{"formula": "Si dangling bond (backed by two Si and one O) with added CH3 near the interface of HfO2/SiO2 on Si(001)", "case": "0.5 Å into the Si from interface 4, the lower (001) face of Si against SiO2", "xc": "HISS", "remark": "one site in one model; the site was built around H, so may be tight; a lower structure may be missing; its depth differs with its charge; not checked against measurements", "BE relative to a free CH3 radical (positive = bound), charge state 0 initial and final [eV]": 3.48, "binding energy of CH3 (positive for bound) referenced to the free CH3 radical, EF at the valence-band maximum of Si [eV]": 3.13, "binding energy of CH3 relative to the free radical (positive = bound), Fermi energy at the Si gap centre [eV]": 3.48, "Eb (>0 bound, free CH3 radical reference) with EF at the CBM of Si [eV]": 3.48}
{"formula": "Si dangling bond (backed by two Si and one O) with added CH3 near the interface of SiO2 on Si0.75Ge0.25(001) strained to Si", "case": "0.8 Å into the Si0.75Ge0.25 from interface 2", "xc": "HISS", "remark": "one site in one model; the site was built around H, so may be tight; a lower structure may be missing; its depth differs with its charge; not checked against measurements", "BE relative to a free CH3 radical (positive = bound), charge state 0 initial and final [eV]": 1.77, "CH3 dissociation energy to the free CH3 radical, Fermi level at the valence-band edge of Si0.75Ge0.25 [eV]": 1.35, "Eb relative to an isolated CH3 radical (positive if bound), EF at midgap of Si0.75Ge0.25 [eV]": 1.77, "CH3 removal energy to a free CH3 radical with EF at the Si0.75Ge0.25 conduction-band minimum [eV]": 1.77}